Calculated properties

Within r2SCAN+rVV10, GaEt3 adsorbed on bare α-Al2O3(0001) (molecular adsorption, coverage 0.73 nm⁻²) (remark: at best metastable, as a reacted form is lower in r2SCAN+rVV10) is found to have an adsorption-induced deformation energy of the surface of 0.85 eV, a deformation energy of the adsorbate of 1.70 eV, an adsorbate-slab interaction energy, excluding deformation energies of -4.77 eV and a non-local dispersion part of the adsorption energy of -0.68 eV.
Within r2SCAN+rVV10, TaCl5(ads) on bare cubic-phase TaN(100), distorted (molecular adsorption, coverage 0.65 nm⁻²) (remark: the thin slab distorts; the surface is metastable, as it has a lower form) is found to have an adsorption-induced deformation energy of the surface of 1.55 eV, a deformation energy of the adsorbate of 2.82 eV, an adsorbate-slab interaction energy, excluding deformation energies of -10.14 eV, a non-local dispersion part of the adsorption energy of -0.86 eV, a ΔZPE_ads of 0.04 eV and a largest harmonic wavenumber of the adsorbed species of 328 cm^-1.
SF6 on Si(111) terminated by one CH3 group per surface Si atom (molecular adsorption, coverage 0.87 nm⁻²) was studied in r2SCAN+rVV10, where its adsorption-induced deformation energy of the surface equals 0.00 eV, its deformation energy of the adsorbate equals 0.00 eV, its adsorbate-slab interaction energy, excluding deformation energies equals -0.19 eV and its non-local dispersion part of the adsorption energy equals -0.14 eV.
VCl4 on unpassivated, bare Cu(111) (molecular adsorption, coverage 1.14 nm⁻²) was studied in r2SCAN+rVV10, where its adsorption-induced deformation energy of the surface equals 0.18 eV, its deformation energy of the adsorbate equals 3.43 eV, its adsorbate-slab interaction energy, excluding deformation energies equals -6.12 eV, its non-local dispersion part of the adsorption energy equals -0.72 eV, its ΔZPE_ads equals -0.01 eV and its largest harmonic wavenumber of the adsorbed species equals 304 cm^-1.
Within r2SCAN+rVV10, atomic N adsorbed on bare anatase TiO2(101) (surface concentration 0.86E14 cm-2) is found to have an adsorption-induced deformation energy of the surface of 1.14 eV, an adsorbate-slab interaction energy, excluding deformation energies of -2.80 eV, a non-local dispersion part of the adsorption energy of -0.09 eV, a ΔZPE_ads of 0.09 eV and a largest harmonic wavenumber of the adsorbed species of 1137 cm^-1.
Within r2SCAN+rVV10, acetylacetone (enol) adsorbed on Si0.5Ge0.5(100)-(2×1), with one H on each dimer atom (molecular adsorption, coverage 0.82 nm⁻²) (remark: one random arrangement of the alloy; at best metastable, as a reacted form is lower in r2SCAN+rVV10) is found to have an adsorption-induced deformation energy of the surface of 0.05 eV, a deformation energy of the adsorbate of 0.01 eV, an adsorbate-slab interaction energy, excluding deformation energies of -0.50 eV and a non-local dispersion part of the adsorption energy of -0.38 eV.
NO on low-cristobalite SiO2(101) with OSiMe3 and OH densities of 2.4 and 2.4 per nm², respectively (molecular adsorption, coverage 0.61 nm⁻²) was studied in r2SCAN+rVV10 (remark: one of several forms of this termination; at best metastable, as a reacted form is lower in r2SCAN+rVV10), where its adsorption-induced deformation energy of the surface equals 0.02 eV, its deformation energy of the adsorbate equals 0.00 eV, its adsorbate-slab interaction energy, excluding deformation energies equals -0.28 eV, its non-local dispersion part of the adsorption energy equals -0.14 eV, its ΔZPE_ads equals 0.02 eV and its largest harmonic wavenumber of the adsorbed species equals 1961 cm^-1.
SiMe3F adsorbed on Ru(0001), with a quarter layer of O in hcp hollows (2×2) (coverage 0.99 per nm², intact) was studied in r2SCAN+rVV10, where its adsorption-induced deformation energy of the surface equals 0.01 eV, its deformation energy of the adsorbate equals 0.05 eV, its adsorbate-slab interaction energy, excluding deformation energies equals -0.93 eV and its non-local dispersion part of the adsorption energy equals -0.42 eV.
O3 on the (111) face of fluorinated bixbyite Y2O3 with 3.1 bridging F/nm² (molecular adsorption, coverage 0.52 nm⁻²) was studied in r2SCAN+rVV10 (remark: the gap nearly closes, so it's sensitive to the cell and method), where its adsorption-induced deformation energy of the surface equals 0.17 eV, its deformation energy of the adsorbate equals 0.12 eV, its adsorbate-slab interaction energy, excluding deformation energies equals -1.41 eV, its non-local dispersion part of the adsorption energy equals -0.20 eV, its ΔZPE_ads equals 0.04 eV and its largest harmonic wavenumber of the adsorbed species equals 1089 cm^-1.
Within r2SCAN+rVV10, TiCl4 adsorbed on the Pt(111)(2×2)-O surface with O in fcc hollows at 1/4 ML (molecular adsorption, coverage 0.94 nm⁻²) (remark: the program warned about an electronic state; a bond of the surface opens) is found to have an adsorption-induced deformation energy of the surface of 2.47 eV, a deformation energy of the adsorbate of 2.65 eV, an adsorbate-slab interaction energy, excluding deformation energies of -7.31 eV, a non-local dispersion part of the adsorption energy of -0.75 eV, a ΔZPE_ads of 0.03 eV and a largest harmonic wavenumber of the adsorbed species of 795 cm^-1.
HF on GaN(10-10) with every top Ga capped by one NH2 and every top N capped by one H (molecular adsorption, coverage 1.01 nm⁻²) was studied in r2SCAN+rVV10 (remark: at best metastable, as a reacted form is lower in r2SCAN+rVV10), where its adsorption-induced deformation energy of the surface equals 0.32 eV, its deformation energy of the adsorbate equals 0.30 eV, its adsorbate-slab interaction energy, excluding deformation energies equals -1.27 eV, its non-local dispersion part of the adsorption energy equals -0.08 eV, its ΔZPE_ads equals 0.05 eV and its largest harmonic wavenumber of the adsorbed species equals 1969 cm^-1.
Within r2SCAN+rVV10, NH2 adsorbed on bare Ir(111) (coverage 0.98 per nm², intact) is found to have an adsorption-induced deformation energy of the surface of 0.21 eV, a deformation energy of the adsorbate of 0.04 eV, an adsorbate-slab interaction energy, excluding deformation energies of -3.21 eV, a non-local dispersion part of the adsorption energy of -0.19 eV, a ΔZPE_ads of 0.22 eV and a largest harmonic wavenumber of the adsorbed species of 3535 cm^-1.
Within r2SCAN+rVV10, CH3 adsorbed on amorphous HfO2 with 6.7 OH per nm² (coverage 0.84 per nm², intact) (remark: one small patch, and a learned potential made the glass) is found to have an adsorption-induced deformation energy of the surface of 0.01 eV, a deformation energy of the adsorbate of 0.00 eV, an adsorbate-slab interaction energy, excluding deformation energies of -0.23 eV, a non-local dispersion part of the adsorption energy of -0.10 eV, a ΔZPE_ads of 0.05 eV and a largest harmonic wavenumber of the adsorbed species of 3277 cm^-1.
SiMe3(NMe2) adsorbed on bare wurtzite ZnO(10-10) (molecular adsorption, coverage 0.75 nm⁻²) was studied in r2SCAN+rVV10, where its adsorption-induced deformation energy of the surface equals 0.37 eV, its deformation energy of the adsorbate equals 0.27 eV, its adsorbate-slab interaction energy, excluding deformation energies equals -2.32 eV and its non-local dispersion part of the adsorption energy equals -0.54 eV.
Within r2SCAN+rVV10, SiCl4 adsorbed at the bare WC(0001) surface terminated by W atoms (molecular adsorption, coverage 1.14 nm⁻²) (remark: at best metastable, as a reacted form is lower in r2SCAN+rVV10) is found to have an adsorption-induced deformation energy of the surface of 0.06 eV, a deformation energy of the adsorbate of 0.02 eV, an adsorbate-slab interaction energy, excluding deformation energies of -0.90 eV, a non-local dispersion part of the adsorption energy of -0.58 eV, a ΔZPE_ads of 0.01 eV and a largest harmonic wavenumber of the adsorbed species of 598 cm^-1.
H2/β-Si3N4(0001) with 6.0 OH and 6.0 NH per nm² (molecular adsorption, coverage 0.67 nm⁻²) was studied in r2SCAN+rVV10 (remark: the surface is metastable, as it has a lower form), where its adsorption-induced deformation energy of the surface equals 0.00 eV, its deformation energy of the adsorbate equals 0.00 eV, its adsorbate-slab interaction energy, excluding deformation energies equals -0.07 eV, its non-local dispersion part of the adsorption energy equals -0.04 eV, its ΔZPE_ads equals 0.06 eV and its largest harmonic wavenumber of the adsorbed species equals 4387 cm^-1.
Within r2SCAN+rVV10, N2O adsorbed on Mo(110), with half a layer of O in threefold hollows (2×1) (coverage 0.89 per nm², intact) (remark: at best metastable, as a reacted form is lower in r2SCAN+rVV10) is found to have an adsorption-induced deformation energy of the surface of 0.81 eV, a deformation energy of the adsorbate of 3.61 eV, an adsorbate-slab interaction energy, excluding deformation energies of -5.52 eV, a non-local dispersion part of the adsorption energy of -0.32 eV, a ΔZPE_ads of 0.01 eV and a largest harmonic wavenumber of the adsorbed species of 1103 cm^-1.
Within r2SCAN+rVV10, CH3F adsorbed on bare TiN(100) (coverage 0.86 per nm², intact) (remark: the program warned about an electronic state) is found to have an adsorption-induced deformation energy of the surface of 0.02 eV, a deformation energy of the adsorbate of 0.01 eV, an adsorbate-slab interaction energy, excluding deformation energies of -0.53 eV, a non-local dispersion part of the adsorption energy of -0.18 eV, a ΔZPE_ads of 0.04 eV and a largest harmonic wavenumber of the adsorbed species of 3144 cm^-1.
Within r2SCAN+rVV10, adsorbed HF on hydroxylated bixbyite-type In2O3(111), 3.4 bridging OH/nm² (molecular adsorption, coverage 0.56 nm⁻²) (remark: at best metastable, as a reacted form is lower in r2SCAN+rVV10) is found to have an adsorption-induced deformation energy of the surface of 0.16 eV, a deformation energy of the adsorbate of 0.38 eV, an adsorbate-slab interaction energy, excluding deformation energies of -1.57 eV, a non-local dispersion part of the adsorption energy of -0.08 eV, a ΔZPE_ads of 0.04 eV and a largest harmonic wavenumber of the adsorbed species of 1771 cm^-1.
SiH3 adsorbate on a hydroxylated monoclinic ZrO2(-111) surface with a bridging OH coverage of 4.5 per nm² (molecular adsorption, coverage 0.75 nm⁻²) was studied in r2SCAN+rVV10 (remark: a bond of the surface opens), where its adsorption-induced deformation energy of the surface equals 1.85 eV, its deformation energy of the adsorbate equals 0.52 eV, its adsorbate-slab interaction energy, excluding deformation energies equals -3.90 eV, its non-local dispersion part of the adsorption energy equals -0.19 eV, its ΔZPE_ads equals 0.16 eV and its largest harmonic wavenumber of the adsorbed species equals 2107 cm^-1.
HfCp(NMe2)3 adsorbed on Ge(100)-(2×1), with one H on each dimer atom (coverage 0.78 per nm², intact) was studied in r2SCAN+rVV10, where its adsorption-induced deformation energy of the surface equals 0.01 eV, its deformation energy of the adsorbate equals 0.03 eV, its adsorbate-slab interaction energy, excluding deformation energies equals -0.72 eV and its non-local dispersion part of the adsorption energy equals -0.57 eV.
Within r2SCAN+rVV10, RuCp2 adsorbed on fluorinated β-Ga2O3(010), with 2.9 terminal F and 8.7 bridging F per nm² (molecular adsorption, coverage 0.73 nm⁻²) (remark: the surface is metastable, as it has a lower form; a bond of the surface opens) is found to have an adsorption-induced deformation energy of the surface of 2.84 eV, a deformation energy of the adsorbate of 0.67 eV, an adsorbate-slab interaction energy, excluding deformation energies of -5.10 eV and a non-local dispersion part of the adsorption energy of -0.71 eV.
Within r2SCAN+rVV10, H2S on AlN(10-10) with every top Al capped by one OH and every top N capped by one H (molecular adsorption, coverage 1.08 nm⁻²) (remark: the surface is metastable, as it has a lower form) is found to have an adsorption-induced deformation energy of the surface of 0.11 eV, a deformation energy of the adsorbate of 0.01 eV, an adsorbate-slab interaction energy, excluding deformation energies of -0.51 eV, a non-local dispersion part of the adsorption energy of -0.15 eV, a ΔZPE_ads of 0.07 eV and a largest harmonic wavenumber of the adsorbed species of 2579 cm^-1.